Ba₂Au₄In₃Bi (P-4m2) | r2SCAN | barium 5d density of states at the Fermi energy per eV per barium atom: 0.74 | gold 5d density of states at the Fermi energy per eV per gold atom: 0.11 | indium 5s density of states at the Fermi energy per eV per indium atom: 0.079 | indium 5p density of states at the Fermi energy per eV per indium atom: 0.91 | bismuth 6s density of states at the Fermi energy per eV per bismuth atom: 0.099 | bismuth 6p density of states at the Fermi energy per eV per bismuth atom: 0.40
Y₃IrSn₃ (C2/m) | r2SCAN | yttrium 4d density of states at the Fermi energy per eV per yttrium atom: 0.86 | iridium 5d density of states at the Fermi energy per eV per iridium atom: 0.51 | tin 5s density of states at the Fermi energy per eV per tin atom: 0.020 | tin 5p density of states at the Fermi energy per eV per tin atom: 0.34
Zr₆CuAu (Pm-3) | r2SCAN | zirconium 4d density of states at the Fermi energy per eV per zirconium atom: 1.34 | copper 3d density of states at the Fermi energy per eV per copper atom: 0.19 | gold 5d density of states at the Fermi energy per eV per gold atom: 0.14
ZrCu₈In₃ (R3m) | r2SCAN | zirconium 4d density of states at the Fermi energy per eV per zirconium atom: 0.92 | copper 3d density of states at the Fermi energy per eV per copper atom: 0.075 | indium 5s density of states at the Fermi energy per eV per indium atom: 0.077 | indium 5p density of states at the Fermi energy per eV per indium atom: 0.26
Sc₈Ti (I4/mmm) | r2SCAN | scandium 3d density of states at the Fermi energy per eV per scandium atom: 0.89 | titanium 3d density of states at the Fermi energy per eV per titanium atom: 0.67
LaMgZn₂Al (I-4m2) | r2SCAN | lanthanum 5d density of states at the Fermi energy per eV per lanthanum atom: 1.28 | lanthanum 4f density of states at the Fermi energy per eV per lanthanum atom: 0.076 | zinc 3d density of states at the Fermi energy per eV per zinc atom: 0.014 | aluminum 3p density of states at the Fermi energy per eV per aluminum atom: 0.34
La₂Y₃Sn₂ (C2/m) | r2SCAN | lanthanum 5d density of states at the Fermi energy per eV per lanthanum atom: 0.57 | lanthanum 4f density of states at the Fermi energy per eV per lanthanum atom: 0.061 | yttrium 4d density of states at the Fermi energy per eV per yttrium atom: 0.67 | tin 5s density of states at the Fermi energy per eV per tin atom: 0.006 | tin 5p density of states at the Fermi energy per eV per tin atom: 0.087
HfCoB₄ (Pbam) | r2SCAN | hafnium 5d density of states at the Fermi energy per eV per hafnium atom: 0.36 | cobalt 3d density of states at the Fermi energy per eV per cobalt atom: 0.93 | boron 2p density of states at the Fermi energy per eV per boron atom: 0.12
Sr2Pd4Sn3Ge (P-4m2) | r2SCAN | strontium 4d density of states at the Fermi energy per eV per strontium atom: 0.46 | palladium 4d density of states at the Fermi energy per eV per palladium atom: 0.27 | tin 5s density of states at the Fermi energy per eV per tin atom: 0.055 | tin 5p density of states at the Fermi energy per eV per tin atom: 0.60 | germanium 4s density of states at the Fermi energy per eV per germanium atom: 0.072 | germanium 4p density of states at the Fermi energy per eV per germanium atom: 0.51
Pd2Ag6Au3 (P-1) | r2SCAN | palladium 4d density of states at the Fermi energy per eV per palladium atom: 0.31 | silver 4d density of states at the Fermi energy per eV per silver atom: 0.042 | gold 5d density of states at the Fermi energy per eV per gold atom: 0.077
Ca₂Pd₃AlSi₄ (P-4m2) | r2SCAN | calcium 3d density of states at the Fermi energy per eV per calcium atom: 0.28 | palladium 4d density of states at the Fermi energy per eV per palladium atom: 0.22 | aluminum 3p density of states at the Fermi energy per eV per aluminum atom: 0.15 | silicon 3p density of states at the Fermi energy per eV per silicon atom: 0.43
Sr₂FeAlO₆ (Fm-3m) | r2SCAN+U | strontium 4d density of states at the Fermi energy per eV per strontium atom: 0.003 | iron 3d density of states at the Fermi energy per eV per iron atom: 0.038 | aluminum 3p density of states at the Fermi energy per eV per aluminum atom: 0.001 | oxygen 2p density of states at the Fermi energy per eV per oxygen atom: 0.098